Simulation summary

formula; case; theory; remark; result
reaction Rh(Me-amd)(CO)2* → Rh(Me-amd)(CO)* + CO* on Rh(111) precovered with 23.5 B per nm²; 1.57 nm² cell, Me-amd: N,N'-dimethylacetamidinate; RPBE//rev-vdW-DF2; "the surface itself rearranges; an adsorbed state may be short-lived; the layer has a lower arrangement that the search missed; the search may have missed a lower arrangement of the layer"; activation energy from the adsorbed reactant 0.98 eV
elementary step Mo(NH2)(PF3)2* → Mo(NH)(PF3)2* + H* on β-Mo2N(001) (Mo/N termination); -; optB88-vdW//rev-vdW-DF2; the same calculation in rev-vdW-DF2 missed its lab check; activation energy from the adsorbed reactant 1.35 eV
reaction Ir(cod)(Cp)* → Ir(Cp)* + cod* on Ir(111) precovered with 5.6 NH per nm²; 1.61 nm² cell, cod: 1,5-cyclooctadiene; r2SCAN+rVV10//rev-vdW-DF2; "the same calculation in rev-vdW-DF2 missed its lab check on clean surfaces' barriers; the layer has a lower arrangement that the search missed; the search may have missed a lower arrangement of the layer; DFT didn't follow the whole path"; "activation energy from the adsorbed reactant 2.34 eV; transition-state energy relative to the gas-phase reactant 1.07 eV"
elementary step SiHCl3* → SiCl3* + H* on the Co/Si-terminated CoSi(100) surface precovered by 0.6 iPr-dad nm⁻²; 1.56 nm² cell, iPr-dad: 1,4-diisopropyl-1,4-diazabutadiene; r2SCAN+rVV10//rev-vdW-DF2; "the same calculation in rev-vdW-DF2 missed its lab check on clean surfaces' barriers; the energy of spin polarization is rev-vdW-DF2's; the slab's lower magnetic state isn't used"; "activation energy from the adsorbed reactant 0.31 eV; transition-state energy relative to the gas-phase reactant -1.72 eV"